Formula  Space group  Theory  Formation energy [eV per atom]
Cs2Pd2CoS4  Fmmm  HSE06  -0.94